DFT results

When interstitial Ir in 4H-SiC [P63mc] (4H polytype, charge 0, spin 1/2, about C1 symmetry, nucleus: Si with 4 C at 1.77 to 1.89 Å, 1.77 Å from the atom with the most spin) is calculated with PBEsol on HSE06 geometries (remark: the isotropic part lacks core polarization), the Si-29 contact hyperfine constant is -27.7 MHz and the A_dip(²⁹Si) (A∥ = A_iso + 2A_dip) is -2.49 MHz.

When a substitutional selenium impurity neighboring a substitutional nitrogen impurity (Se_Si–N_Si) in Si (silicon) (charge 0, spin 1/2, about C3v symmetry, nucleus: Si with 4 Si at 2.35 to 2.41 Å, 5.91 Å from the atom with the most spin, mean of 6 alike) is calculated with r²SCAN on HSE06 geometries (remark: the cell is far too small for this state; sensitive to the k-mesh; the isotropic part lacks core polarization), the Si-29 contact hyperfine constant is -14.7 MHz and the A_dip(²⁹Si) (A∥ = A_iso + 2A_dip) is -0.59 MHz.

We ran DD-PBE0 on HSE06 geometries on a substitutional tin impurity at the silicon site neighboring a substitutional aluminum impurity at the silicon site (Sn_Si–Al_Si) in alpha-quartz silicon dioxide [No. 154] (charge 0, spin 1/2, about C1 symmetry, nucleus: Si with 4 O at 1.61 to 1.62 Å, 3.68 Å from the atom with the most spin) (remark: HSE06, which gave the structure, may spread the hole too far; the isotropic part lacks core polarization) and found that its Si-29 contact hyperfine constant is 4.35 MHz and its A_dip(²⁹Si) (A∥ = A_iso + 2A_dip) is -0.51 MHz.